Simulation summary

MACE-MPA-0+D3(BJ) (machine-learned potential) predicts that SrCaSb (I4/mmm) has an elastic constant C44 of 21.06 GPa, a Poisson's ratio (Hill average) of 0.209, a longitudinal speed of sound in a polycrystal of 4.082 km/s, a transverse speed of sound in a polycrystal of 2.475 km/s and an elastic Debye temperature of 253.3 K.